1. loss of one Br atom from adsorbed SiH2Br to the surface, forming SiH2* and Br*, on Si-terminated TiSi2 (C54) (111): rev-vdW-DF2 Si-Br bond length in the transition state (breaking bond) 3.13 Å, magnitude of the TS imaginary frequency with the slab atoms held fixed 28 cm^-1, net QTAIM charge on the adsorbate in the transition state -0.60 e, zero-point energy correction to the forward activation energy -0.02 eV
2. dissociation of adsorbed SiBr3CH3 into SiBr2CH3* and Br* on Si-terminated NbSi2(10-12): rev-vdW-DF2 (remark: the surface itself rearranges) Si-Br bond length in the transition state (breaking bond) 2.35 Å, magnitude of the TS imaginary frequency with the slab atoms held fixed 44 cm^-1, net QTAIM charge on the adsorbate in the transition state -0.10 e, zero-point energy correction to the forward activation energy -0.02 eV